Computed values

rev-vdW-DF2 gives the dissociation of adsorbed SiH3SiH2SiH2 into adsorbed SiH3SiH2 and SiH2 on Si-terminated C49 TiSi2(021) (lattice parameters a < c < b) (remark: this method missed its lab check) an activation barrier from the adsorbed reactant of 0.60 eV.
optB88-vdW//rev-vdW-DF2 predicts that the reaction HI* → H* + I* on Mo(111) (remark: the same calculation in rev-vdW-DF2 missed its lab check) has an activation barrier from the adsorbed reactant of 0.11 eV and an energy of the transition state relative to the gas-phase reactant of -0.65 eV.